Simulation summary

Crystal; Functional; γ_int [J/m^2]
TaGe2/GaAs(100) interface; DFT-r2SCAN; 1.20
TaMoN on Cd2SeTe(110); DFT-r2SCAN; 0.45
BaSi/Si(100) interface, with In segregation; DFT-r2SCAN; 0.36
ErZn12/AlGaN2(10-10) interface; DFT-r2SCAN; 1.19
ScPt/ZnS(001) interface; DFT-r2SCAN; -0.50
Zr5Ge3/InP(100) interface; DFT-r2SCAN; -0.34
VPd2/O-terminated diamond(100) interface; DFT-r2SCAN; -2.74
TiC on ZnO(0001); DFT-r2SCAN; -4.14
Ga/GaSb(100) interface; DFT-r2SCAN; 0.52
IrGe/InGaP2(110) interface; DFT-r2SCAN; 0.74
Zr3Ir/GaN(0001) interface; DFT-r2SCAN; -0.94
PdSb on AlN(000-1); DFT-r2SCAN; 2.06
TaNi2/β-Ga2O3(-201) interface; DFT-r2SCAN; 0.06
RuO2/GaAs(110) interface; DFT-r2SCAN; -2.04
Zr2Si/c-BN(110) interface; DFT-r2SCAN; 2.88
YSi/GaN(0001) interface; DFT-r2SCAN; 0.80
Sm/Cd2SeTe(001) interface; DFT-r2SCAN; -3.02
VNi3 on Si(110); DFT-r2SCAN; -0.38
VAu2/SiGe(100) interface; DFT-r2SCAN; 0.76
ScB2 on 4H-SiC(000-1); DFT-r2SCAN; 0.77
TaPt3 on SiGe(110); DFT-r2SCAN; 0.61
Sc2Pt/SiGe(100) interface; DFT-r2SCAN; -0.08
V3Ge/AlGaN2(000-1) interface; DFT-r2SCAN; 0.67
La3Sn7/AlGaAs2(110) interface; DFT-r2SCAN; 0.12